Computed values

| compound | space group | system | method | remark | result |
|---|---|---|---|---|---|
| TiAg₅ | P4/mmm | - | PBEsol+SOC | - | theoretical band gap 0.00 eV |
| Rh₄CoNiAl₆ | C2/m | - | DFT (r2SCAN) | - | bulk modulus 203 GPa |
| PuNi₅ | P6/mmm | - | DFT (LDA) | - | net magnetic moment 0.52 μB per atom |
| MgSn₂Br₆ | C2/m | - | r²SCAN+rVV10 | - | mean electron effective mass 0.50 electron masses |
| Cs₄RbKAs₂ | P6̄2m | - | hybrid DFT (HSE06) | - | theoretical smallest direct gap 0.692 eV |
| Lu4P3Bi | Pm-3m | - | hybrid DFT (HSE06) | - | formation energy -1.41 eV per atom |
| HfIrAu | Cmcm | - | DFT (PBEsol) | without LO-TO splitting | highest zone-center phonon frequency 202 cm⁻¹ |
| InAlPSb | P3m1 | - | DFT (PBEsol) | - | elastic constant C44 22.61 GPa; Poisson's ratio (Hill average) 0.290; Vickers hardness (empirical estimate) 4.323 GPa; longitudinal speed of sound in a polycrystal 4.645 km/s; transverse speed of sound in a polycrystal 2.524 km/s; elastic Debye temperature 278.7 K |
| LaAu₆Si₂ | P4/mmm | (001) plane strained biaxially by +0.8% | hybrid DFT (HSE06) | - | theoretical band gap 0.00 eV |
| K₄TlInCl₆ | C2/m | - | CAM-B3LYP | - | theoretical smallest direct gap 7.100 eV |
| FeCoNi₆ | Pmm2 | - | MACE-MPA-0 (machine-learned potential) | - | bulk modulus 210 GPa |
| SmNiO₃ | Pm3̄m | optimized from Pm-3m input geometry | SCAN | - | density of states within about 0.2 eV of the Fermi level 1.333 states/eV per atom; spin polarisation near the Fermi level 99.86 %; largest spin moment on one atom 5.062 μB |